Simulation summary

Calculations on a (100) thin film of Zr3Si2 (around 11 angstroms thick, outermost silicon swapped out for carbon) with WC yield a mean density of states in a window of roughly ±0.2 eV centred on E_F of 0.741 states/eV per atom.
With LDA, we obtain for Hf substituting for Ti (site 1 of 3) in Ti5Al2C3 [R-3m] (1 in 20) a substitutional energy of 0.34 eV.
Calculations on the neutral Ir self-interstitial in trigonal IrRuBr6 [P-31m, trigonal] (periodic cell with 24 atoms) with vdW-DF-cx (remark: doubtful) yield a mean density of states in a window of roughly ±0.4 eV centred on E_F of 0.456 states/eV per atom.
Calculations on the neutral Sn self-interstitial in trigonal SnCd2Se3 [P-3m1, trigonal] (vs. pure elements, 24 atoms/cell) with PET-OMat-S (machine-learned potential) yield an E_f of 1.93 eV.
Calculations on monoclinic PtZrSe2Te2 [Pm, monoclinic] with PBEsol (remark: doubtful: it includes the strain energy of another functional's geometry) yield a heat of formation of -0.79 eV/atom.
With PBEsol, we obtain for the (001) face of rock-salt caesium chloride (13.8 Å thick film) an electron affinity χ of 1.08 eV.
Calculations on the (10-10) surface of Ta2NbC3 [P-3m1] (8.2 Å film) with PBEsol yield a surface energy γ of 3.62 J/m2.
Calculations on monoclinic Pt4GeSi3 [Pm, monoclinic] with LDA yield a calculated bandgap energy of 0.00 eV.
Calculations on the (100) face of tetragonal InCr2 [I4/mmm, tetragonal] (9.0 Å thick film) with r2SCAN+rVV10 (remark: doubtful: it includes the strain energy of another functional's geometry) yield a surface energy γ of 2.15 J/m2.
With PBE+D3(BJ), we obtain for a sheet of VSSe [P3m1] (2 layers) a mean density of states in a window of roughly ±0.2 eV centred on E_F of 0.818 states/eV per atom.
Calculations on a (001) thin film of Co3Fe (roughly 8 Å in thickness, corresponding to a {111} face of the cubic parent) with vdW-DF-cx yield a magnetization M of 1.86 μB/atom.
With PBEsol, we obtain for hexagonal AlBaSi [P-6m2, hexagonal] a mean density of states in a window of roughly ±0.4 eV centred on E_F of 0.542 states/eV per atom.